Calculated properties

Compound, Space group, measured, Theory, Result
As2Se6S6, "R32, No. 155", -, r2SCAN+rVV10, mass per unit volume 3.40 g/cm3; E_hull (compound itself excluded from the hull) 119 meV/atom; cohesive energy Ec 2.86 eV per atom
TiCoGe, "P-62m, No. 189", -, r2SCAN meta-GGA, mass per unit volume 7.27 g/cm3; E_hull (compound itself excluded from the hull) -16 meV/atom; cohesive energy Ec 5.00 eV per atom; electronic density of states at the Fermi level N(EF) 0.29 per eV per atom
CsNiF4, P4/mmm, -, r2SCAN+U, mass per unit volume 4.78 g/cm3; E_hull (compound itself excluded from the hull) 65 meV/atom
Gd7Pd3, "P63mc, No. 186", -, DFT (PBE), mass per unit volume 8.47 g/cm3; E_hull (compound itself excluded from the hull) -9 meV/atom; cohesive energy Ec 4.23 eV per atom; electronic density of states at the Fermi level N(EF) 1.23 per eV per atom
LiBH4, "P42/nmc, No. 137", "LiBH4 (phase not stated): density = 0.66 g/cm³ (298 K, orthorhombic)", r2SCAN+D4, mass per unit volume 0.81 g/cm3; E_hull (compound itself excluded from the hull) 27 meV/atom
U9N8, "C2/m, No. 12", -, r2SCAN meta-GGA, mass per unit volume 14.35 g/cm3; E_hull (compound itself excluded from the hull) 48 meV/atom; cohesive energy Ec 6.53 eV per atom; electronic density of states at the Fermi level N(EF) 0.76 per eV per atom
Li3BaCuSe3, "Cmme, No. 67", -, r2SCAN+rVV10, mass per unit volume 4.71 g/cm3; E_hull (compound itself excluded from the hull) 31 meV/atom; cohesive energy Ec 3.82 eV per atom
Fe2Ir2Al, "I4/mmm, No. 139", -, r2SCAN meta-GGA, mass per unit volume 13.14 g/cm3; E_hull (compound itself excluded from the hull) 4 meV/atom; cohesive energy Ec 5.95 eV per atom; electronic density of states at the Fermi level N(EF) 0.30 per eV per atom